## orthorhombic ScHf₃Ru₄ (space group Pmmm, orthorhombic)
r²SCAN results
real part ε1 of the complex permittivity for 633 nm light: 4.9
imaginary dielectric function ε2(633 nm): 24

## tetragonal LaRuGeF (space group P4/nmm, tetragonal)
r²SCAN results
real part ε1 of the complex permittivity for 633 nm light: 4.9
imaginary dielectric function ε2(633 nm): 14